LDA gives polar orthorhombic (Pca21) ZrO2 with Mg on 3.12% of the cation sites and compensating vacancies on 1.56% of the O sites ((111) film at +1% biaxial strain, one quasi-random Zr31MgO63 cell, single domain, axis 1 the long one and 3 along the polarization as counted from fluorite) (remark: not checked against measurements) a clamped-film piezoelectric coefficient d33,f along the film normal of -0.09 pm/V.

r2SCAN gives an O atom (bonded to 1 Ga and 2 Zn; 3.55 Å from the defect) at an O vacancy holding one H (charge +1; as H on metal; the missing O was bonded to 2 Ga and 1 Zn; nearest metals Ga at 1.8 Å, Ga at 2.1 Å, Ga at 3.2 Å, Zn at 3.4 Å and Zn at 3.4 Å) in amorphous In-Ga-Zn oxide (In:Ga:Zn = 1:1:2) (remark: not checked against measurements; a learned potential made the glass; includes a lasting rearrangement of the glass; without the cell's charged background, about 0.2 eV higher per unit of positive charge; with the core hole its sign may differ) an O 1s binding energy shift without final-state effects, relative to the O average in the defect-free film of -0.62 eV and an initial-state O 1s core-level shift (CLS) from the same atom's binding energy in the pristine structure of -0.04 eV.

PBEsol + Boltzmann transport with a constant relaxation time gives In2PtSr (Cmcm) (r2SCAN-relaxed structure, a < c < b) (remark: the same calculation in r2SCAN missed its lab check on Hall coefficients for a constant mean free path) an ordinary R_H (B ∥ a, B → 0, 295 K) of -4.66 ×10⁻¹⁰ m³/C, an initial slope dρ_H/dB of the ordinary Hall resistivity for B ∥ b at 295 K (negative if electron-like) of 2.44 ×10⁻¹⁰ m³/C, a low-field ordinary Hall coeff. (295 K, B ∥ c, n-type negative) of -0.919 ×10⁻¹⁰ m³/C and a 295 K ordinary Hall coeff. (low field, avg. over directions, − for electrons, + for holes) of -1.04 ×10⁻¹⁰ m³/C.

transition-state theory with Eckart tunneling on ωB97M-V//ωB97X-D3(BJ) predicts that the gas-phase metathesis of TaCl5 with SiH3N(CH3)2 to form Ta(N(CH3)2)Cl4 and SiH3Cl (remark: not checked against measurements) has a log10 rate constant (cm3 molecule-1 s-1, 100 °C, high-P limit) of -17.9, a log10 rate constant (cm3 molecule-1 s-1, 200 °C, high-P limit) of -17.5, a log10 rate constant (cm3 molecule-1 s-1, 300 °C, high-P limit) of -17.2 and a log10 rate constant (cm3 molecule-1 s-1, 400 °C, high-P limit) of -17.0.

detailed balance with unit sticking on RPBE//rev-vdW-DF2 gives AlH2Cl adsorbed on Ru(0001) (remark: the same calculation in rev-vdW-DF2 missed its lab check on binding energies) a log10 of the thermal desorption rate constant k_des in s⁻¹ at 200 °C of -14.0, a log10 of the thermal desorption rate constant k_des in s⁻¹ at 300 °C of -8.7 and a log10 of the thermal desorption rate constant k_des in s⁻¹ at 400 °C of -5.0.

DLPNO-CCSD(T)/CBS//B3LYP-D4 plus ωB97M-V/SMD solvation gives the aqueous cleavage of the Si-O bond of SiF2-O in the ring SiF2O(SiH2O)2 (a cluster model of strained SiO2) by F⁻ (associative attack at 1 molar etchant, with 3 more water molecules included explicitly) (remark: this method missed its lab check; in ωB97M-V/SMD it lies below a neighboring minimum, so is no barrier from that side) a first transition-state free energy referenced to the reactants at infinite separation (silicon–fluorine bond formation, 25 °C) of 16.0 kJ mol⁻¹.

HSE06 gives (Ga, Lu)-codoped w-AlN with Ga on 16.7% and Lu on 16.7% of cation sites (zero external stress, random alloy modelled by one Al32Ga8Lu8N48 SQS) a static dielectric constant in the c-plane, strain-clamped of 8.81 and a static relative permittivity ε_r along c at constant strain of 10.74.

r2SCAN gives GaN in the zinc blende structure with zinc occupying 6.25% of the cation sites and compensating vacancies at 2.08% of the nitrogen sites (zero external stress, random alloy modelled by one Ga45Zn3N47 SQS) (remark: not checked against measurements) a total energy relative to the wurtzite structure of 1.9 meV per formula unit.

a collision-limit estimate on r²SCAN-D4//PBE0-D3(BJ) predicts that the gas-phase reaction ZrBr(NMe2)3 → ZrBr(NMe2)2 + NMe2 (remark: not checked against measurements) has a log₁₀ of the upper-bound high-pressure-limit rate coefficient in s⁻¹ at 200 °C of -18.9, a log₁₀ of the upper-bound high-pressure-limit rate coefficient in s⁻¹ at 300 °C of -12.1 and a log₁₀ of the upper-bound high-pressure-limit rate coefficient in s⁻¹ at 400 °C of -7.3.

HSE06 gives an O vacancy with added Cl near the interface of amorphous SiO2 on amorphous InGaZnO4 (0.8 Å into the amorphous InGaZnO4 from interface 1) (remark: one site in one model; a lower structure may be missing; not checked against measurements) an energy change on passivation, atoms exchanged with Cl2 molecules, Fermi level at midgap of amorphous InGaZnO4 (negative if exothermic) of -0.57 eV and a passivation reaction energy at the midgap Fermi level of amorphous InGaZnO4, HCl consumed and 1/2 H2 formed (negative if exothermic) of 0.41 eV.

PBEsol predicts that pseudomorphic Pt on Ag(100) (remark: the same calculation in r2SCAN+rVV10 missed its lab check on wetting) has a formation energy per atom of monolayer 1 relative to the unstrained bulk metal (negative = wetting) of 0.68 eV, a differential formation energy per atom of monolayer 2 (reference: unstrained bulk metal) of 0.07 eV, a differential formation energy per atom of monolayer 3 (reference: unstrained bulk metal) of -0.03 eV, a Δγ for the first monolayer, bulk-metal reference of 1.32 J m-2 and an E_buried − E_overlayer per film atom, for the first monolayer under the top substrate layer of -0.58 eV.

rev-vdW-DF2 gives an adlayer of atomic C on Ir(211) (1.09 nm² cell) (remark: the surface itself rearranges; lies above a mixture of thinner and denser layers in rev-vdW-DF2) an average formation energy per adsorbate at a coverage of 9.1 nm⁻², relative to gas-phase CH4 and H2 of 1.83 eV.

r2SCAN predicts that an O atom (bonded to 1 In and 3 Zn; 2.80 Å from the defect) at an O vacancy holding two H (charge 0; as two H on metals; the missing O was bonded to 1 In and 3 Zn; nearest metals Zn at 1.9 Å, Zn at 1.9 Å, In at 2.1 Å, Zn at 2.2 Å and In at 3.6 Å) in a-InGaZnO (In:Ga:Zn = 5:1:6) (remark: not checked against measurements; a learned potential made the glass; with the core hole its sign may differ) has an O 1s binding energy shift without final-state effects, relative to the O average in the defect-free film of 0.38 eV and an initial-state O 1s core-level shift (CLS) from the same atom's binding energy in the pristine structure of 0.06 eV.

rev-vdW-DF2 gives the reaction Ni(tmeda)Cl2* + AlCl2* → Ni(tmeda)Cl* + AlCl3* on Al/Ni-terminated NiAl(110) (tmeda: tetramethylethylenediamine) (remark: this method missed its lab check; the saddle is only one stage's, and another may be higher; a lower minimum lies just before the saddle; DFT didn't follow the whole path) an E_TS − E_IS, with the reactants adsorbed separately as the initial state of 0.23 eV.

r²SCAN on HSE06 geometries gives an As-on-N substitution adjacent to a missing Ga atom in gallium mononitride (GaN) (charge -2, spin 1/2, about Cs symmetry, nucleus: Ga with 4 N at 1.94 to 1.95 Å, 5.41 Å from the atom with the most spin, mean of 2 alike) (remark: the isotropic part lacks core polarization; in a test radical the isotropic part was over 25% off the all-electron value) a gallium-69 contact hyperfine constant of 14.5 MHz and an axial hyperfine coupling constant b of ⁶⁹Ga (with A∥ = a + 2b) of 1.52 MHz.

harmonic transition-state theory on RPBE//rev-vdW-DF2 gives CH3C(CH)NCCH* → CH3C(C)NCCH* + H* on Co/Si-terminated CoSi(100) a log10 k_f(200 °C) in s⁻¹ of -1.1, a log10 k_f(300 °C) in s⁻¹ of 1.4, a log10 k_f(400 °C) in s⁻¹ of 3.2 and a lg(k_rev/s⁻¹) at 300 °C, site-normalised, unit coverages of 8.1.